Q: What does RPBE ΔSCF on r²SCAN+rVV10 geometries give for a Cl atom (bonded to Mo; one of 2 alike) of intact adsorbed MoOCl4 on (111)-oriented TiN with O on every N site of the next growth layer and H attached to one of every three such O atoms (coverage 1.08 per nm²) (remark: its lab check passed, but had no case like this; an idealized termination; a bond of the surface opens; a charge-transfer final state, so the main line may lie higher)?
A: The core-level Cl 2p3/2 binding energy (from the Fermi level, calibrated to one measured line) is 198.14 eV.

Q: What does ωB97M-V//ωB97X-D3(BJ) give for gaseous Cu(NH2)2 (name: diamidocopper) (remark: spin-contaminated)?
A: The N 2p share of the orbital emptied by vertical ionization is 86 %, the Cu 3d share of the orbital emptied by vertical ionization is 14 % and the root-mean-square radius of the orbital emptied by vertical ionization is 1.2 Å.